With rev-vdW-DF2, we obtain for TlTaF6 (R-3, No. 148) a formation energy of -3.0 eV per atom. With r2SCAN, we obtain for InGaB2N4 (I-42m, No. 121) an electron effective mass of 0.28 electron masses. With r2SCAN, we obtain for Ga3P2Sb (Cm, No. 8) (at the lattice parameters of Ga3As2Sb) a lowest optical phonon at the zone centre (negative if imaginary) of 57.65 cm⁻¹. Calculations on Ni2CuAl (I4/mmm, No. 139) ((001) plane strained biaxially by +0.5%) with PET-OMat-S (machine-learned potential) (remark: without LO-TO splitting) yield a highest zone-center phonon of 322 cm⁻¹.